{"compound": "orthorhombic BaSrSi", "space_group": "Pnma", "method": "PET-OMAD-S (machine-learned potential)", "enthalpy of formation [eV atom⁻¹]": -0.38}
{"compound": "orthorhombic AuAg", "space_group": "Pmma", "method": "DFT (PBEsol)", "calculated electronic band gap [eV]": 0.00}
{"compound": "Ga5N4", "space_group": "R-3m", "method": "rVV10", "N(E) within ~0.2 eV of EF [states/eV per atom]": 0.075}
{"compound": "Ta2ZrSi2C5", "space_group": "P3m1", "system": "on the lattice of Ta2TiSi2C5", "method": "DFT (r2SCAN)", "N(E) within ~0.2 eV of EF [states/eV per atom]": 0.307}
{"compound": "orthorhombic ordered ScZrSi1.5Ge0.5As2", "space_group": "Fmm2", "method": "HSE12s", "remark": "doubtful: the cell and its end members may not have kept one structure", "mixing energy relative to ScZrGe2As2 and ScZrSi2As2 in the P4mm structure [meV per atom]": 2.920}
{"compound": "rhombohedral ordered AgGaS1.5Se0.5", "space_group": "R3m", "method": "optB88-vdW", "calculated electronic band gap [eV]": 0.00}
{"compound": "trigonal Mg3Cu3S4Te2", "space_group": "P3m1", "method": "PET-OMat-S (machine-learned potential)", "remark": "without LO-TO splitting", "highest Γ-point phonon frequency [1/cm]": 386}
{"compound": "orthorhombic GaInNAs", "space_group": "Pmn2_1", "method": "hybrid DFT (HSE06)", "enthalpy of formation [eV atom⁻¹]": -0.17}
{"compound": "rhombohedral LiIrBiAsO6", "space_group": "R3", "method": "hybrid DFT (HSE06)", "calculated electronic band gap [eV]": 2.84}
{"compound": "monoclinic BeZnCdTe3", "space_group": "Cc", "method": "SCAN+rVV10", "calculated lowest direct band-gap energy E_dir [eV]": 1.880}
{"compound": "tetragonal AuZn", "space_group": "P4/nmm", "method": "hybrid DFT (HSE06)", "N(E) within ~0.4 eV of EF [states/eV per atom]": 0.269}
{"compound": "monoclinic SrW2O6", "space_group": "C2/m", "system": "-1.5% biaxial strain in the (001) plane, other dimensions held", "method": "hybrid DFT (HSE06)", "lowest zone-center optical phonon frequency (negative if imaginary) [1/cm]": 111.5}